DFT results

A neutral S-on-Se antisite in PbMgSSe (space group P-6m2) (32-atom supercell, elemental reference states) was studied in hybrid DFT (HSE06) (remark: doubtful: it includes the strain energy of another functional's geometry), where its formation energy equals -0.11 eV. Within PET-OMat-S (machine-learned potential), ZnIr3Fe2 (space group P4/mmm) (remark: without LO-TO splitting) is found to have a highest zone-center phonon frequency of 301 cm-1. The (100) surface of Zr2PdGe2 (space group P4/mbm) (13.2 Å film) was studied in hybrid DFT (HSE06), where its density of states within about 0.2 eV of the Fermi level equals 0.442 states/eV per atom. Substitutional Re on the Al site in MnAl (manganese aluminum) (space group Pm-3m) (1 in every 16 substituted) was studied in hybrid DFT (HSE06), where its substitution energy equals 0.47 eV. Within HSEsol, NaCsPo(100) (space group P4/nmm) (5.4 Å thick film) is found to have a calculated band gap of 2.06 eV. HgCdSSe(100) (space group Pmn2_1) (8.5 Å thick film) was studied in hybrid DFT (HSE06), where its calculated band gap equals 2.03 eV. Within DFT (PBEsol), Hf3P (space group Cmcm) is found to have a density of states within about 0.2 eV of the Fermi level of 0.684 states/eV per atom, a shear modulus (Hill average) of 63.16 GPa, a Young's modulus (Hill average) of 165.1 GPa, a Poisson's ratio (Hill average) of 0.307, a longitudinal speed of sound in a polycrystal of 4.240 km/s and a transverse speed of sound in a polycrystal of 2.237 km/s. Within SevenNet-0 (machine-learned potential), CuCo (space group R-3m) is found to have a shear modulus (Hill average) of 33.58 GPa, a Young's modulus (Hill average) of 94.61 GPa, an elastic constant C11 of 268.4 GPa, an elastic constant C12 of 158.5 GPa, an elastic constant C13 of 117.5 GPa and an elastic constant C33 of 240.1 GPa.